{"formula": "La2AgCu4Ge3", "sg": "P-4m2", "case": "Zn substituting for Ge (4-fold site), 1 in 12", "xc": "HSEsol", "density of states within about 0.4 eV of the Fermi level [states/eV per atom]": 0.297}